Calculated properties

With DD-r2SCANH, we obtain for C5H9NO3S in P1 a theoretical band gap of 7.6 eV.
With HSE06@PBE, we obtain for LiNaTa2Se6 in Amm2 a theoretical band gap of 1.9 eV.
Calculations on tetragonal Ga₅NiLu in P4/mmm (+4.5% biaxial strain in the (001) plane) with r2SCAN+SOC yield a theoretical band gap of 0.0 eV.
Calculations on monoclinic ZnGeO₃ in P2₁/m with LC-ωPBE yield a theoretical band gap of 9.1 eV.
Calculations on rhombohedral GaIn₂Sc₂N₅ in R3m with PBEsol yield a theoretical band gap of 1.7 eV.
With LDA, we obtain for hexagonal In₂CuAuNi₂ in P6̄m2 a theoretical band gap of 0.0 eV.
With HSE06, we obtain for tetragonal Ti₂ZrHfO₈ in P422 a theoretical band gap of 4.7 eV.
Calculations on TiCuAg in P6/mmm with LDA yield a theoretical band gap of 0.0 eV.
Calculations on Co6AlGaSi4 in P6/mmm with PBEsol+SOC yield a theoretical band gap of 0.0 eV.
Calculations on Na4TaNb3N8 in P-4 with HSE06 yield a theoretical band gap of 3.4 eV.
With HSEsol, we obtain for tetragonal NiCoCaGe₂ in I4̄m2 a theoretical band gap of 0.0 eV.
Calculations on trigonal AlCuNiTi in P3̄m1 (on the lattice of HfNiCuAl) with LDA yield a theoretical band gap of 0.0 eV.
Calculations on Sc2ZnSnN4 in Pm with PBEsol yield a theoretical band gap of 0.8 eV.
Calculations on triclinic C₄H₄N₂O₃ in P1̄ (at 3 GPa) with r2SCAN+D4 yield a theoretical band gap of 2.6 eV.
Calculations on HfTi2PdNi3Sb4 in Pm with HSE03 yield a theoretical band gap of 0.0 eV.
With r2SCAN+D3(BJ)-ATM, we obtain for tetragonal Al₅PdY in P4/mmm (-0.5% uniaxial strain along [100]) a theoretical band gap of 0.0 eV.
Calculations on monoclinic Pd₃Fe₅Mn₂ in P2/m with PBEsol+DMFT yield a theoretical band gap of 0.0 eV.
With HSE06, we obtain for trigonal La₂NOCl in P3m1 (on the lattice of Ac2NOCl) a theoretical band gap of 3.5 eV.
With r2SCAN0, we obtain for Ga2Al2BP5 in R3m a theoretical band gap of 2.6 eV.
With PBEsol, we obtain for monoclinic W₂GePt₃ in Cm a theoretical band gap of 0.0 eV.
With HSE06, we obtain for Co4AsP3Se4 in Cm (remark: doubtful) a theoretical band gap of 0.5 eV.
Calculations on orthorhombic GeH₃Br in Cmc2₁ with PBEsol+D3(BJ) yield a theoretical band gap of 3.4 eV.
Calculations on monoclinic C₅FeO₅ in C2/c (at 3 GPa) with revTPSS yield a theoretical band gap of 3.6 eV.
Calculations on orthorhombic MnSe in Cmcm (on the lattice of TiSe) with HSE06 yield a theoretical band gap of 0.0 eV. Experiment gives unstrained MnSe (NaCl type, Fm-3m) a band gap of 2.5 eV.
Calculations on rhombohedral Pb₇STe₆ in R3̄m with HSE06 yield a theoretical band gap of 1.1 eV.
With B3PW91, we obtain for C2H5Cl in P21/c (at 1 GPa) a theoretical band gap of 7.5 eV.
With WC, we obtain for tetragonal MoW₄Ta₅ in P4/mmm a theoretical band gap of 0.0 eV.
With HISS, we obtain for cubic PuBaO₃ in Pm3̄m (remark: doubtful) a theoretical band gap of 4.0 eV.
Calculations on Hf2RuAl3 in P63/mmc (+3.6% uniaxial strain along [11-20], other dimensions held) with HSEsol yield a theoretical band gap of 0.0 eV.
With rSCAN, we obtain for double perovskite RuLuBa₂O₆ (started as P-1) (remark: not the ground state) a theoretical band gap of 0.8 eV.
With rVV10, we obtain for Ga2Te2ClBr in P-1 (P-1 order with 100% unlike pairs) a theoretical band gap of 0.8 eV.
With PBEsol, we obtain for L10 IrTi (-2.4% uniaxial strain along [001]) a theoretical band gap of 0.0 eV. When unstrained IrTi (phase not stated) is measured, the band gap is 0 eV (a metal, no gap).